| formula | case | functional | distance from Ni to N (the nearest N) [Å] | distance from Ni to N (the 2nd to 3rd nearest N) [Å] | distance from Ni to N (the 4th nearest N) [Å] |
|---|---|---|---|---|---|
| AlN | Ni_Al center, charge -2, 1 unpaired electron | HSE | 2.05 | 2.08 | 2.09 |